r2SCAN+D3(BJ)-ATM run on CsRb4I5 (R-3m), Sr substituting for Rb (site 2 of 2), 1 in 12 (remark: doubtful) finished: net spin magnetic moment per cell = 0.206 μ_B, max. atomic spin moment m_s = 0.011 μ_B
r²SCAN run on Bi₂FeAlO₆ (No. 148), Al_{Fe}× defect, 40-atom cell (remark: not the ground state) finished: net spin magnetic moment per cell = 15 μ_B, max. atomic spin moment m_s = 4.053 μ_B
mTASK run on B20 ruthenium monosilicide, Ir_{Ru} defect, 25% Ir (remark: doubtful: the moment doesn't fit the electron count, so bands are partly filled on this k-mesh) finished: net spin magnetic moment per cell = 0.549 μ_B, max. atomic spin moment m_s = 0.167 μ_B
PBEsol run on CsCdBiBr₆ (No. 149), In_{Cd} defect, 1 in 6 finished: net spin magnetic moment per cell = 1 μ_B, max. atomic spin moment m_s = 0.362 μ_B
r2SCAN+rVV10 run on InGa3Al3P7 (R3m), neutral Al vacancy (site 2 of 3), 42-atom cell finished: net spin magnetic moment per cell = 2.914 μ_B, max. atomic spin moment m_s = 0.409 μ_B
HSE06 run on magnesium telluride (No. 160), Cl_{Te} defect (site 3 of 3), 1 in 12 (remark: doubtful) finished: net spin magnetic moment per cell = 0.500 μ_B, max. atomic spin moment m_s = 0.017 μ_B
PBEsol run on CrIr₃ (No. 221), Ru_{Cr} defect, 1 in 8 (remark: doubtful) finished: net spin magnetic moment per cell = 9.738 μ_B
WC run on AgFeI₄ (No. 82), Se_{I} defect, 5% Se (remark: not the ground state; doubtful: the moment doesn't fit the electron count, so bands are partly filled on this k-mesh) finished: net spin magnetic moment per cell = 23.77 μ_B, max. atomic spin moment m_s = 3.384 μ_B